First-principles data

CuPO2F2 [C2/m] was studied in r²SCAN+rVV10, where its ρ equals 3.19 g cm⁻³, its energy relative to competing phases equals 51 meV per atom and its cohesive energy equals 4.58 eV atom⁻¹.

ThAsSe [P4/nmm, tetragonal] was studied in r2SCAN, where its ρ equals 8.74 g cm⁻³, its energy relative to competing phases equals 9 meV per atom, its cohesive energy equals 5.42 eV atom⁻¹ and its electronic DOS g(EF) equals 0.32 per eV per atom.

Within r2SCAN, LaRu4Bi12 [Im-3, cubic] is found to have a ρ of 11.03 g cm⁻³, an energy relative to competing phases of 58 meV per atom, a cohesive energy of 3.42 eV atom⁻¹ and an electronic DOS g(EF) of 0.58 per eV per atom.

CaIrSn2 [Cmcm, orthorhombic] was studied in r2SCAN, where its ρ equals 8.77 g cm⁻³, its energy relative to competing phases equals -48 meV per atom, its cohesive energy equals 4.56 eV atom⁻¹ and its electronic DOS g(EF) equals 0.34 per eV per atom.

LiMgGa [P63/mmc, hexagonal] was studied in r2SCAN, where its ρ equals 3.19 g cm⁻³, its energy relative to competing phases equals 55 meV per atom, its cohesive energy equals 2.25 eV atom⁻¹ and its electronic DOS g(EF) equals 0.32 per eV per atom.

Within r²SCAN+rVV10, MnGe3Te4 [Pm, monoclinic] is found to have a ρ of 6.22 g cm⁻³, an energy relative to competing phases of 41 meV per atom and a cohesive energy of 3.36 eV atom⁻¹.

Within r²SCAN+rVV10, RbSc4Se5 [P-6m2, hexagonal] is found to have a ρ of 4.82 g cm⁻³, an energy relative to competing phases of 12 meV per atom, a cohesive energy of 4.97 eV atom⁻¹ and an electronic DOS g(EF) of 0.34 per eV per atom.

KAlS2 [R-3m, rhombohedral] was studied in r2SCAN, where its ρ equals 2.64 g cm⁻³, its energy relative to competing phases equals 168 meV per atom and its cohesive energy equals 3.95 eV atom⁻¹.

Within r2SCAN, Al3B4N [R3m, rhombohedral] is found to have a ρ of 3.14 g cm⁻³, an energy relative to competing phases of 168 meV per atom, a cohesive energy of 5.33 eV atom⁻¹ and an electronic DOS g(EF) of 0.12 per eV per atom.

Within r2SCAN, Li2SrHg [Fm-3m, cubic] is found to have a ρ of 5.23 g cm⁻³, an energy relative to competing phases of 118 meV per atom, a cohesive energy of 1.54 eV atom⁻¹ and an electronic DOS g(EF) of 0.80 per eV per atom.

Within r²SCAN+rVV10, strontium dioxide [I4/mmm, tetragonal] is found to have a ρ of 4.83 g cm⁻³, an energy relative to competing phases of -112 meV per atom and a cohesive energy of 4.71 eV atom⁻¹. As measured, SrO2 (I4/mmm) has a density of 4.78 g/cm³.

VMo2P [I-42m, tetragonal] was studied in r2SCAN, where its ρ equals 8.16 g cm⁻³, its cohesive energy equals 5.34 eV atom⁻¹ and its electronic DOS g(EF) equals 0.478 per eV per atom.

cubic vacancy-ordered double perovskite rubidium hexaiodostannate(IV) was studied in r²SCAN+rVV10, where its ρ equals 4.58 g cm⁻³, its energy relative to competing phases equals 11 meV per atom and its cohesive energy equals 2.54 eV atom⁻¹.

Within r²SCAN+rVV10, Pt2Al [Pnma, orthorhombic] is found to have a ρ of 15.97 g cm⁻³, an energy relative to competing phases of -10 meV per atom, a cohesive energy of 6.22 eV atom⁻¹ and an electronic DOS g(EF) of 0.36 per eV per atom.

Rb2CaAu2H2 [I4/mmm, tetragonal] was studied in r2SCAN, where its ρ equals 5.33 g cm⁻³ and its cohesive energy equals 2.52 eV atom⁻¹.

Within r2SCAN, NaBrO2 [C2/c] is found to have a ρ of 3.61 g cm⁻³, an energy relative to competing phases of 276 meV per atom and a cohesive energy of 2.66 eV atom⁻¹.

K3AcI6 [R-3] was studied in r²SCAN+rVV10, where its ρ equals 3.64 g cm⁻³, its energy relative to competing phases equals 62 meV per atom and its cohesive energy equals 3.22 eV atom⁻¹.

hafnium(IV) chloride [P2/c, monoclinic] was studied in r²SCAN+rVV10, where its ρ equals 3.96 g cm⁻³, its energy relative to competing phases equals -508 meV per atom and its cohesive energy equals 4.56 eV atom⁻¹. In the lab, it shows a density of 3.9 g/cm³ and a cohesive energy of 4.33 eV per atom (heats of formation).

Ca3Sn4Te7 [R-3m, rhombohedral] was studied in r²SCAN+rVV10, where its ρ equals 5.47 g cm⁻³ and its cohesive energy equals 3.66 eV atom⁻¹.

Within r²SCAN+rVV10, YHgBi [P4/nmm, tetragonal] is found to have a ρ of 9.80 g cm⁻³, an energy relative to competing phases of 127 meV per atom, a cohesive energy of 3.18 eV atom⁻¹ and an electronic DOS g(EF) of 0.36 per eV per atom.

Ta2PdS6 [C2/m, monoclinic] was studied in vdW-DF3-opt2, where its ρ equals 6.36 g cm⁻³, its energy relative to competing phases equals -22 meV per atom and its electronic DOS g(EF) equals 0.14 per eV per atom.

LaAuPb5 [P4/mmm, tetragonal] was studied in r2SCAN, where its ρ equals 10.93 g cm⁻³, its energy relative to competing phases equals 119 meV per atom, its cohesive energy equals 3.32 eV atom⁻¹ and its electronic DOS g(EF) equals 0.39 per eV per atom.

Within PBEsol, Mg2IrH3 [I-42m] is found to have a ρ of 6.13 g cm⁻³ and an electronic DOS g(EF) of 0.17 per eV per atom.

CaPdSn [Pnma, orthorhombic] was studied in r2SCAN, where its ρ equals 6.48 g cm⁻³, its energy relative to competing phases equals -45 meV per atom, its cohesive energy equals 3.99 eV atom⁻¹ and its electronic DOS g(EF) equals 0.37 per eV per atom.